| crystal | symmetry | case | functional | remark | result |
|---|---|---|---|---|---|
| w-indium mononitride | - | - | PBEsol | - | theoretical highest occupied to lowest unoccupied eigenvalue gap 0.000 eV |
| Cd2MgTe3 | P3m1 | Sb replacing Te (Sb_Te) (next to 4 Cd), 1 out of 12 | HSE06 | - | theoretical highest occupied to lowest unoccupied eigenvalue gap 0.000 eV |
| Ge2Sc2Te5 | P-3m1 | neutral Te interstitial, 36-atom cell | r²SCAN0 | - | theoretical highest occupied to lowest unoccupied eigenvalue gap 0.971 eV |
| MnNiTe4Zn2 | Pmm2 | biaxially strained by +2% in the (001) plane (tetragonal {001}) | r²SCANh | doubtful | theoretical highest occupied to lowest unoccupied eigenvalue gap 0.000 eV; max. atomic spin moment m_s 4.401 μB |
| Al2O6TiV | R-3 | Hf replacing Ti (Hf_Ti), 1 out of 4 | PBEsol | - | theoretical highest occupied to lowest unoccupied eigenvalue gap 0.000 eV |
| AlAs6GaIn4 | P1 | neutral Al-on-In antisite (Al_In) (site 3 of 4), 24-atom supercell | PBE+rVV10L | - | theoretical highest occupied to lowest unoccupied eigenvalue gap 0.196 eV |
| WMoSe2S2 | P-6m2 | neutral Se-on-W antisite, 24-atom cell | HSE06 | - | theoretical highest occupied to lowest unoccupied eigenvalue gap 0.623 eV |
| GeRu | Pm-3m | neutral vacancy on the Ru sublattice (V_Ru), 32-atom supercell | LAK | - | theoretical highest occupied to lowest unoccupied eigenvalue gap 0.000 eV |
| ordered Mg0.5Zn0.5S0.75Se0.25 | P3m1 | Sb replacing S (Sb_S) (next to 1 Mg and 3 Zn), doped with 16.7% antimony, biaxially strained by +1.6% in the ordered crystal's own (0001) plane | HSE03 | - | theoretical highest occupied to lowest unoccupied eigenvalue gap 0.000 eV |
| ordered W0.5Mo0.5S0.5Se1.5 | P3m1 | neutral vacancy on the W sublattice (V_W), 24-atom supercell | HSE06 | doubtful: the moment doesn't fit the electron count, so bands are partly filled on this k-mesh | theoretical highest occupied to lowest unoccupied eigenvalue gap 0.000 eV; net spin magnetic moment per cell 1.5 μB; max. atomic spin moment m_s 0.125 μB |
| niobium monophosphide | I41md | neutral vacancy on the Nb sublattice (V_Nb), biaxial ε_∥ = +1% on (001), 36 atoms/cell | r2SCAN | - | theoretical highest occupied to lowest unoccupied eigenvalue gap 0.000 eV |
| Ge3Si3N8 | P-6 | neutral Ge vacancy, 28-atom cell | mBJ | - | theoretical highest occupied to lowest unoccupied eigenvalue gap 1.885 eV |
| PdPtS2Se2 | P21 | - | rev-vdW-DF2 | - | theoretical highest occupied to lowest unoccupied eigenvalue gap 0.151 eV |
| cubic strontium disilicide | - | La replacing Sr (La_Sr), 1 out of 16 | optB88-vdW | - | theoretical highest occupied to lowest unoccupied eigenvalue gap 0.000 eV |
| orthorhombic CrVO4 | Cmcm | - | PBE+U | - | theoretical highest occupied to lowest unoccupied eigenvalue gap 1.994 eV |
| TaTe4 | C2/c | - | r2SCAN | - | theoretical highest occupied to lowest unoccupied eigenvalue gap 0.000 eV |